First-principles data

As measured, Na3PS4 (I-43m) has a density of 2.2 g/cm³ (cubic, approximate value). r²SCAN+rVV10 gives cubic Na3PS4 in I-43m, cubic a density of 2.29 g/cm^3, an energy relative to the most stable decomposition products of 6 meV/atom and a cohesive energy (E_coh) of 3.46 eV per atom.